Calculated properties

Q: What does r2SCAN+rVV10 give for Fm-3m LiBr(100) on F-43m CuCl(100)?
A: The work of separation is 0.408 J/m2, the shortest interatomic distance across the interface is 2.61 Å and the interfacial dipole is -0.157 eV.